First-principles data

pair of neutral Ca and Zn atoms in vacuum, most stable electronic state found within the spin-unrestricted approach
functional: scalar-relativistic r²SCAN
net number of unpaired electrons at 1.8 Å: 2
net number of unpaired electrons at 2 Å: 2
net number of unpaired electrons at 2.2 Å: 2
net number of unpaired electrons at 2.4 Å: 2
net number of unpaired electrons at 2.6 Å: 0.00
net number of unpaired electrons at 2.8 Å: 0.00

an isolated pair of neutral Zn and Te atoms, lowest electronic state found, spin-unrestricted
functional: scalar-relativistic r²SCAN
remark: spin-contaminated, so the true ground state's may differ
net number of unpaired electrons at 0.4 Å: 0.00
net number of unpaired electrons at 0.45 Å: 0.00

pair of neutral Mn and Tl atoms in vacuum, most stable electronic state found within the spin-unrestricted approach
functional: scalar-relativistic Hartree-Fock
remark: unlike r2SCAN's
net number of unpaired electrons at 1.8 Å: 8
net number of unpaired electrons at 2 Å: 8
net number of unpaired electrons at 2.2 Å: 8

pair of neutral Cl and Ba atoms in vacuum, most stable electronic state found within the spin-unrestricted approach
functional: scalar-relativistic ωB97M-V
remark: unlike r2SCAN's
net number of unpaired electrons at 1.1 Å: 1
net number of unpaired electrons at 1.3 Å: 1

pair of neutral Kr and Hg atoms in vacuum, most stable electronic state found within the spin-unrestricted approach
functional: scalar-relativistic PBE0
remark: unlike r2SCAN's
net number of unpaired electrons at 0.45 Å: 2
net number of unpaired electrons at 0.7 Å: 0.00

pair of neutral Rb and Bi atoms in vacuum, most stable electronic state found within the spin-unrestricted approach
functional: scalar-relativistic PBE0
remark: unlike r2SCAN's
net number of unpaired electrons at 2.4 Å: 0.00

an isolated pair of neutral Cu and Pb atoms, lowest electronic state found, spin-unrestricted
functional: scalar-relativistic r²SCAN
remark: spin-contaminated, so the true ground state's may differ
net number of unpaired electrons at 0.35 Å: 3

pair of neutral Na and Tl atoms in vacuum, most stable electronic state found within the spin-unrestricted approach
functional: scalar-relativistic Hartree-Fock
remark: unlike r2SCAN's
net number of unpaired electrons at 0.25 Å: 4
net number of unpaired electrons at 0.9 Å: 4
net number of unpaired electrons at 1 Å: 4

pair of neutral Li and Cl atoms in vacuum, most stable electronic state found within the spin-unrestricted approach
functional: scalar-relativistic r²SCAN
remark: spin-contaminated, so the true ground state's may differ
net number of unpaired electrons at 0.05 Å: 0.00
net number of unpaired electrons at 0.07 Å: 0.00

an isolated pair of neutral Cl and Ga atoms, lowest electronic state found, spin-unrestricted
functional: scalar-relativistic r²SCAN
net number of unpaired electrons at 1.8 Å: 0.00
net number of unpaired electrons at 2 Å: 0.00

pair of neutral P and Os atoms in vacuum, most stable electronic state found within the spin-unrestricted approach
functional: scalar-relativistic r²SCAN
net number of unpaired electrons at 2 Å: 1

pair of neutral Cr and Ag atoms in vacuum, most stable electronic state found within the spin-unrestricted approach
functional: scalar-relativistic r²SCAN
net number of unpaired electrons at 0.3 Å: 1
net number of unpaired electrons at 0.35 Å: 3
net number of unpaired electrons at 0.4 Å: 3
net number of unpaired electrons at 0.45 Å: 3
net number of unpaired electrons at 0.5 Å: 3
net number of unpaired electrons at 0.6 Å: 1